- half-Heusler AuLiSb: r²SCAN nearest neighbours (Au–Sb) 2.76 Å, nearest neighbours (Li–Sb) 2.76 Å
- Rh5FeSc4 [P4/mmm, tetragonal]: r²SCAN nearest neighbours (Fe–Rh) 2.65 Å, nearest neighbours (Sc–Rh) 2.76 Å
- α-thorium dicarbide [C2/c, monoclinic]: r²SCAN mean Bader basin volume (Th) 20.2 Å³, mean Bader basin volume (C) 13.4 Å³
- ZnMn2Hf3 [P4/mmm, tetragonal]: r²SCAN reflectance (450 nm) 41 %, reflectance (550 nm) 45 %, reflectance (633 nm) 49 %, reflectance (650 nm) 49 %
- Al3Ga8Zn2 [Cmmm, orthorhombic]: r²SCAN reflectance (450 nm) 84 %, reflectance (550 nm) 86 %, reflectance (633 nm) 86 %, reflectance (650 nm) 86 %
- rubidium tetraperoxoniobate [I-42m, tetragonal]: r2SCAN shifted to the HSE06 gap onset of direct absorption at 1 per μm 4.88 eV, theoretical onset above band gap 0.23 eV, onset of direct absorption at 10 per μm 5.19 eV, direct absorption at 589 nm 0.00 per μm, efficiency of an ideal solar cell 0.5 μm thick by direct absorption 0.0 %
- C10H10O2S2 [C2/c, monoclinic]: HSE theoretical least direct gap 4.60 eV, theoretical band gap with spin-orbit coupling 4.55 eV
- SnCuBiTe3 [P21/m, monoclinic]: r2SCAN+rVV10 mean Bader charge (Bi) 0.75 e, mean Bader charge (Cu) 0.17 e, mean Bader charge (Sn) 0.69 e, mean Bader charge (Te) -0.54 e